Task: estimate the PBEsol result for Sc6AlB2Sb (P4/mmm).
Answer: enthalpy of formation -0.53 eV atom⁻¹